First-principles data

HSE06 on r2SCAN geometries run on amorphous InGaZnO4, In atom (bonded to 6 O; 3.89 Å from the defect) at an O vacancy holding one H (charge +1; as H on metal; the missing O was bonded to 2 In and 2 Zn; nearest metals Zn at 1.9 Å, In at 2.0 Å, In at 2.4 Å, Zn at 2.5 Å and Zn at 3.8 Å) (remark: such values missed their lab check, which had only other elements; a learned potential made the glass) finished: indium-115 quadrupolar coupling C_Q = 296 MHz